Calculated properties

crystal & symmetry & method & volume [Å³/atom] \\
\hline
Ba3OSe2 & P-3m1, #164 & DFT-r2SCAN & 30.7 \\
Cd3Mg5S6Se2 & P3m1 & DFT-HSE06 & 24.6 \\